Relaxed structures from a DFT study of an adlayer of dmap on Al-terminated NiAl(100)

They can include metastable forms and reference structures, such as a clean host or a free molecule. Learned potentials proposed many of the starting structures, and made any amorphous part.

A slab (Al72C45H108N9Ni54O9), relaxed in rev-vdW-DF2 with the first 72 atoms held:
297
Lattice="12.2214 0 0 0 12.2214 0 0 0 30" pbc="T T F"
Al 2.037 0 6
Al 6.111 0 6
Al 10.184 0 6
Al 0 2.037 6
Al 4.074 2.037 6
Al 8.148 2.037 6
Al 2.037 4.074 6
Al 6.111 4.074 6
Al 10.184 4.074 6
Al 0 6.111 6
Al 4.074 6.111 6
Al 8.148 6.111 6
Al 2.037 8.148 6
Al 6.111 8.148 6
Al 10.184 8.148 6
Al 0 10.184 6
Al 4.074 10.184 6
Al 8.148 10.184 6
Ni 0 0 7.44
Ni 4.074 0 7.44
Ni 8.148 0 7.44
Ni 2.037 2.037 7.44
Ni 6.111 2.037 7.44
Ni 10.184 2.037 7.44
Ni 0 4.074 7.44
Ni 4.074 4.074 7.44
Ni 8.148 4.074 7.44
Ni 2.037 6.111 7.44
Ni 6.111 6.111 7.44
Ni 10.184 6.111 7.44
Ni 0 8.148 7.44
Ni 4.074 8.148 7.44
Ni 8.148 8.148 7.44
Ni 2.037 10.184 7.44
Ni 6.111 10.184 7.44
Ni 10.184 10.184 7.44
Al 2.037 0 8.881
Al 6.111 0 8.881
Al 10.184 0 8.881
Al 0 2.037 8.881
Al 4.074 2.037 8.881
Al 8.148 2.037 8.881
Al 2.037 4.074 8.881
Al 6.111 4.074 8.881
Al 10.184 4.074 8.881
Al 0 6.111 8.881
Al 4.074 6.111 8.881
Al 8.148 6.111 8.881
Al 2.037 8.148 8.881
Al 6.111 8.148 8.881
Al 10.184 8.148 8.881
Al 0 10.184 8.881
Al 4.074 10.184 8.881
Al 8.148 10.184 8.881
Ni 0 0 10.321
Ni 4.074 0 10.321
Ni 8.148 0 10.321
Ni 2.037 2.037 10.321
Ni 6.111 2.037 10.321
Ni 10.184 2.037 10.321
Ni 0 4.074 10.321
Ni 4.074 4.074 10.321
Ni 8.148 4.074 10.321
Ni 2.037 6.111 10.321
Ni 6.111 6.111 10.321
Ni 10.184 6.111 10.321
Ni 0 8.148 10.321
Ni 4.074 8.148 10.321
Ni 8.148 8.148 10.321
Ni 2.037 10.184 10.321
Ni 6.111 10.184 10.321
Ni 10.184 10.184 10.321
Al 0 2.023 11.725
Al 4.07 2.029 11.707
Al 8.156 2.038 11.714
Al 2.051 4.056 11.747
Al 6.139 4.093 11.749
Al 0.001 6.112 11.722
Al 4.084 6.114 11.707
Al 8.158 6.126 11.732
Al 4.059 10.181 11.717
Al 8.153 10.188 11.732
Al 10.21 4.083 11.763
Al 2.018 8.15 11.764
Al 6.114 8.155 11.756
Al 10.175 8.168 11.785
Al 12.2 10.184 11.754
Al 2.005 12.196 11.767
Al 6.102 12.217 11.753
Al 10.184 12.209 11.773
Ni 2.033 1.98 13.227
Ni 10.19 2.02 13.223
Ni 6.113 2.056 13.193
Ni 0.065 4.035 13.242
Ni 4.121 4.067 13.205
Ni 8.211 4.072 13.234
Ni 2.071 6.081 13.195
Ni 6.115 6.176 13.244
Ni 4.061 8.13 13.23
Ni 6.104 10.176 13.205
Ni 4.008 12.211 13.232
Ni 8.15 0.005 13.252
Ni 12.176 -0.001 13.301
Ni 10.203 6.149 13.257
Ni 12.181 8.136 13.273
Ni 8.129 8.173 13.295
Ni 2.007 10.171 13.261
Ni 10.145 10.226 13.319
Al 4.084 2.016 14.426
Al 8.13 2.04 14.448
Al 0.043 6.074 14.441
Al 4.081 6.093 14.447
Al 4.059 10.171 14.438
Al 0.007 2.022 14.483
Al 8.163 6.111 14.457
Al 8.103 10.211 14.498
Al 12.194 10.174 14.508
Al 2.121 4.021 14.634
Al 6.159 4.119 14.595
Al 10.247 4.076 14.632
Al 2.008 8.122 14.635
Al 6.06 12.211 14.593
Al 6.081 8.19 14.719
Al 10.165 8.172 14.733
Al 1.982 12.166 14.749
Al 10.145 0.046 14.797
H 0.816 2.529 16.22
H 4.878 2.496 16.194
H 4.457 6.97 16.235
H 8.689 2.563 16.303
H 3.083 5.624 16.302
O 5.821 12.125 16.35
H 3.332 1.428 16.435
O 10.358 3.821 16.382
O 2.304 3.859 16.415
O 6.173 4.13 16.373
O 1.847 7.9 16.386
H 7.062 9.889 16.428
H 8.421 11.202 16.368
O 1.744 0.052 16.527
H 11.424 1.552 16.457
H 7.006 1.757 16.55
O 9.967 8.223 16.5
O 5.817 8.388 16.508
O 9.837 0.381 16.564
H 12.191 6.411 16.635
H 8.188 6.988 16.725
C 4.032 2.178 16.845
H 6.659 5.987 16.829
C 3.688 6.402 16.804
H 3.985 10.722 16.751
C 12.156 2.278 16.854
C 7.781 2.437 16.938
H 2.402 9.839 16.917
C 7.641 10.672 16.95
H 10.507 5.832 16.971
H 11.792 10.831 17.082
H 12.212 4.35 17.189
H 8.038 4.497 17.228
C 3.287 3.396 17.338
C 11.452 3.553 17.251
C 7.203 3.774 17.287
C 11.333 6.447 17.343
C 7.31 6.706 17.337
H 10.163 10.151 17.262
C 2.733 7.427 17.383
C 3.109 10.526 17.399
C 6.652 11.721 17.42
H 4.053 4.167 17.481
H 4.286 5.87 17.545
C 10.862 7.852 17.541
H 11.727 8.541 17.542
H 4.578 1.673 17.655
H 0.46 1.766 17.663
C 6.522 7.931 17.67
C 10.892 10.817 17.726
C 2.373 11.798 17.715
H 7.224 0.365 17.765
H 8.248 1.978 17.808
H 3.34 8.262 17.755
H 8.198 10.183 17.755
C 10.339 12.201 17.853
H 7.231 8.709 17.978
H 3.073 0.345 18.088
H 11.145 0.671 18.131
H 7.695 6.247 18.246
H 1.638 5.83 18.348
H 11.71 6.028 18.282
H 3.495 10.054 18.308
C 1.891 6.885 18.541
H 0.952 7.455 18.505
H 5.492 10.24 18.483
H 4.876 11.91 18.524
C 5.783 11.283 18.609
H 2.25 2.077 18.652
C 2.646 3.097 18.698
C 10.879 3.574 18.672
C 6.58 3.83 18.697
H 10.348 4.524 18.723
H 6.048 4.799 18.731
H 11.184 10.421 18.697
H 0.459 12.125 18.65
H 10.112 2.78 18.769
H 5.817 3.044 18.784
H 4.883 6.935 18.756
H 1.066 10.476 18.789
H 1.789 3.781 18.854
H 9.384 7.098 18.867
C 5.58 7.763 18.882
C 10.109 7.919 18.889
H 4.964 8.683 18.884
H 9.527 8.86 18.897
C 1.358 11.539 18.856
H 8.479 11.663 18.934
C 9.317 0.134 19.028
H 8.918 1.151 18.981
H 8.885 5.176 19.202
H 3.873 5.171 19.349
H 0.279 8.971 19.417
H 7.039 1.244 19.606
H 0.868 1.845 19.604
N 3.609 3.121 19.805
N 11.839 3.555 19.774
N 7.514 3.696 19.829
H 2.114 9.071 19.794
N 2.47 6.969 19.88
H 7.467 9.263 19.95
N 6.419 11.459 19.912
H 3.82 11.587 19.924
H 11.429 1.484 20.032
C 8.255 4.925 20.058
N 6.256 7.515 20.143
N 10.95 7.739 20.079
C 0.013 2.212 20.164
C 4.024 4.466 20.168
H 8.326 7.745 20.244
H 3.767 8.62 20.188
N 1.781 11.925 20.203
C 6.419 0.637 20.274
H 5.389 1.054 20.252
H 7.561 5.766 20.251
C 2.722 8.33 20.324
C 11.873 8.83 20.298
H 9.462 10.131 20.379
N 9.871 12.197 20.39
H 5.069 4.505 20.463
H 1.52 5.201 20.475
C 7.422 8.299 20.476
H 11.383 9.783 20.526
H 11.115 5.307 20.646
H 5.401 9.78 20.725
C 3.055 11.483 20.692
H 2.633 1.532 20.757
H 9.528 2.033 20.781
C 1.619 6.239 20.813
C 11.379 4.288 20.943
H 8.905 4.782 20.927
H 0.599 6.645 20.869
H 12 11.915 20.875
C 3.128 2.47 21.016
H 6.028 2.748 21.027
H 3.446 4.832 21.027
H 4.542 6.649 20.982
C 5.869 10.713 21.048
C 6.898 3.395 21.13
H 3.058 10.449 21.075
C 9.463 10.977 21.069
H 0.309 2.209 21.22
H 0.299 8.591 21.151
H 6.815 0.747 21.29
C 9.617 1.081 21.316
H 9.58 6.635 21.275
C 5.466 7.139 21.3
C 0.794 11.74 21.253
C 10.307 7.446 21.359
H 2.509 8.424 21.4
H 10.514 3.819 21.458
H 8.45 11.064 21.502
H 3.346 12.121 21.543
H 2.403 3.106 21.573
H 7.442 8.508 21.556
H 5.135 11.296 21.621
H 3.973 2.28 21.7
H 6.571 4.312 21.659
H 12.194 4.344 21.681
H 0.843 10.724 21.699
H 7.642 2.906 21.779
H 2.069 6.243 21.819
H 9.801 8.317 21.818
H 6.676 10.464 21.755
H 8.684 0.925 21.89
H 6.036 6.437 21.937
H 5.191 8.001 21.948
H 10.158 10.759 21.899
H 10.438 1.16 22.05
H 1.004 0.229 22.074
H 11.093 7.124 22.065

A slab (Al72Ni54), relaxed in rev-vdW-DF2 with the first 72 atoms held:
126
Lattice="12.2214 0 0 0 12.2214 0 0 0 30" pbc="T T F"
Al 2.037 0 6
Al 6.111 0 6
Al 10.184 0 6
Al 0 2.037 6
Al 4.074 2.037 6
Al 8.148 2.037 6
Al 2.037 4.074 6
Al 6.111 4.074 6
Al 10.184 4.074 6
Al 0 6.111 6
Al 4.074 6.111 6
Al 8.148 6.111 6
Al 2.037 8.148 6
Al 6.111 8.148 6
Al 10.184 8.148 6
Al 0 10.184 6
Al 4.074 10.184 6
Al 8.148 10.184 6
Ni 0 0 7.44
Ni 4.074 0 7.44
Ni 8.148 0 7.44
Ni 2.037 2.037 7.44
Ni 6.111 2.037 7.44
Ni 10.184 2.037 7.44
Ni 0 4.074 7.44
Ni 4.074 4.074 7.44
Ni 8.148 4.074 7.44
Ni 2.037 6.111 7.44
Ni 6.111 6.111 7.44
Ni 10.184 6.111 7.44
Ni 0 8.148 7.44
Ni 4.074 8.148 7.44
Ni 8.148 8.148 7.44
Ni 2.037 10.184 7.44
Ni 6.111 10.184 7.44
Ni 10.184 10.184 7.44
Al 2.037 0 8.881
Al 6.111 0 8.881
Al 10.184 0 8.881
Al 0 2.037 8.881
Al 4.074 2.037 8.881
Al 8.148 2.037 8.881
Al 2.037 4.074 8.881
Al 6.111 4.074 8.881
Al 10.184 4.074 8.881
Al 0 6.111 8.881
Al 4.074 6.111 8.881
Al 8.148 6.111 8.881
Al 2.037 8.148 8.881
Al 6.111 8.148 8.881
Al 10.184 8.148 8.881
Al 0 10.184 8.881
Al 4.074 10.184 8.881
Al 8.148 10.184 8.881
Ni 0 0 10.321
Ni 4.074 0 10.321
Ni 8.148 0 10.321
Ni 2.037 2.037 10.321
Ni 6.111 2.037 10.321
Ni 10.184 2.037 10.321
Ni 0 4.074 10.321
Ni 4.074 4.074 10.321
Ni 8.148 4.074 10.321
Ni 2.037 6.111 10.321
Ni 6.111 6.111 10.321
Ni 10.184 6.111 10.321
Ni 0 8.148 10.321
Ni 4.074 8.148 10.321
Ni 8.148 8.148 10.321
Ni 2.037 10.184 10.321
Ni 6.111 10.184 10.321
Ni 10.184 10.184 10.321
Al 2.037 0.001 11.78
Al 6.11 0 11.78
Al 10.184 0 11.779
Al 0.001 2.037 11.779
Al 4.074 2.036 11.78
Al 8.148 2.038 11.78
Al 2.037 4.073 11.779
Al 6.112 4.074 11.78
Al 10.184 4.074 11.78
Al 0 6.111 11.779
Al 4.074 6.111 11.779
Al 8.147 6.111 11.78
Al 2.037 8.148 11.78
Al 6.11 8.148 11.78
Al 10.185 8.148 11.78
Al -0.001 10.184 11.78
Al 4.074 10.185 11.78
Al 8.147 10.185 11.779
Ni 0 0 13.255
Ni 4.073 0.001 13.263
Ni 8.148 0.001 13.26
Ni 2.037 2.038 13.264
Ni 6.11 2.038 13.254
Ni 10.187 2.036 13.259
Ni 0.002 4.074 13.257
Ni 4.075 4.074 13.256
Ni 8.148 4.074 13.264
Ni 2.037 6.11 13.256
Ni 6.109 6.111 13.263
Ni 10.185 6.11 13.258
Ni 0.001 8.146 13.265
Ni 4.072 8.146 13.259
Ni 8.148 8.149 13.254
Ni 2.035 10.185 13.256
Ni 6.11 10.184 13.262
Ni 10.184 10.185 13.262
Al 6.112 0.002 14.638
Al 10.185 0 14.638
Al 0 2.036 14.639
Al 4.076 2.039 14.638
Al 8.148 2.036 14.638
Al 2.038 4.076 14.639
Al 6.11 4.072 14.639
Al 10.187 4.073 14.638
Al 0.001 6.108 14.638
Al 4.072 6.11 14.639
Al 8.148 6.114 14.638
Al 2.038 8.148 14.639
Al 6.112 8.148 14.638
Al 10.182 8.147 14.638
Al 0 10.187 14.639
Al 4.072 10.183 14.638
Al 8.147 10.184 14.638
Al 2.034 12.22 14.639
